Computed values

A (11-20)-oriented surface of PtAgCu5Al [R3m] (8.3 Å thick) was studied in DFT-HSE06, where its workfunction equals 4.7 eV.
The point defect In(Sn) (site 1 of 3) in HfSn3O8 [Cm] (1 out of 9) was studied in DFT-r2SCAN, where its ΔE_sub equals 2.3 eV.
A (100)-oriented surface of TmFe4Si2 [P4_2/mnm] (3.5 Å thick) was studied in DFT-PBEsol, where its workfunction equals 4.4 eV.
ordered Zr0.5Ti0.5CuSi2 [P4mm] was studied in MS0, where its DOS near EF (about ±0.4 eV) equals 0.390 states/eV per atom.